We ran r²SCAN on the 119Sn Mössbauer parameters of TaV5Sn2 (P-4m2) and found that its isomer shift against CaSnO3 or SnO2 (Sn) is 1.41 mm/s.